DFT results

ordered W0.5Mo0.5Al (110) surface [P4mm, tetragonal], 11.4 Å film; DFT (LDA); WF: 4.8 eV
BeZn3Te4 [P-4m2, tetragonal]; DFT (r2SCAN); a: 4.237 angstrom; c-axis length: 12.05 angstrom
MgNi2In4 [R-3m], Co substituting for Ni, 1 in 8; GAM; D(E) averaged from about 0.4 eV below to about 0.4 eV above EF: 0.596 states/eV per atom
Zr2FePtSbAs [Cc, monoclinic]; DFT-PBEsol; energy of mixing ΔE_mix (reference states: Zr2FePtSb2 and Zr2FePtAs2, both in space group I-42d): 19.25 meV per atom
Ti2V2CN3 [R-3m], (11-20) surface, 7.4 Å film; hybrid DFT (HSE06); calculated band gap: 0.0 eV
SrCuF4 [I4/mcm, tetragonal], O substitutional on F, 1 in 16; DFT (r2SCAN); total spin moment per cell: 5 μ_B; highest spin magnetic moment among all atomic sites: 0.989 μ_B
AuCu5 [P-62m, hexagonal]; DFT (r2SCAN); a: 4.524 angstrom; c-axis length: 4.251 angstrom
Ti2MoSb (110) surface [P4/mmm, tetragonal], 7.2 Å film; PET-OMat-S (machine-learned potential); E_surf: 1.2 J/m²
MgAl10O16 [R3m, rhombohedral], N substitutional on O (site 1 of 8), 1 in 16; DFT (r2SCAN); total spin moment per cell: 0.998 μ_B
K2NaBP2 [C2/m, monoclinic], neutral Na vacancy, 36-atom cell; DFT (r2SCAN) (remark: doubtful); total spin moment per cell: 0.259 μ_B; highest spin magnetic moment among all atomic sites: 0.029 μ_B
AgCuGa2Se4 [I-4, tetragonal]; hybrid DFT (HSE06); GH: 24.65 GPa; Young's modulus (Voigt–Reuss–Hill average): 65.00 GPa; C11: 81.05 GPa; C12: 48.02 GPa; C13: 49.95 GPa; C33: 79.60 GPa
Pu2Pt2In [P4/mbm], (100) surface, 7.6 Å film; DFT-PBEsol (remark: not the ground state); average nearest-neighbor distance: 2.821 angstrom; height difference between the highest and lowest nuclei in the film: 6.198 angstrom; minimum nearest-neighbour distance: 2.788 angstrom